When a Ga atom (bonded to 4 O; 3.81 Å from the defect) at an O vacancy holding one H (charge +1; as H on metal; the missing O was bonded to 1 In and 2 Zn; nearest metals Zn at 2.0 Å, In at 2.1 Å, Zn at 2.3 Å, Ga at 2.8 Å and Ga at 3.0 Å) in glassy InGaZnO4 is calculated with LAK on r2SCAN geometries (remark: such values missed their lab check; a learned potential made the glass), the ⁷¹Ga quadrupole coupling constant (C_Q) is 9.7 MHz.